W₃ReO₁₂ in P4/mmm by SevenNet-l3i5 (machine-learned potential) -> minimum optical phonon frequency ω_min at the Γ point (imaginary modes negative) -43.08 cm-1